Computed values

Compound, Case, Functional, Remark, Quadrupole coupling C_Q of ¹⁷O [MHz]
amorphous InGaZnO₄ with a low mass density of 5.53 g cm⁻³, "O atom (bonded to 1 In, 1 Ga and 1 Zn; 3.86 Å from the defect) at an O vacancy (charge 0; the missing O was bonded to 1 In and 2 Ga; nearest metals Ga at 1.5 Å, In at 1.7 Å, Ga at 2.5 Å, Zn at 3.3 Å and In at 3.4 Å)", HSE06 on r²SCAN geometries, such values missed their lab check; a learned potential made the glass, 5.37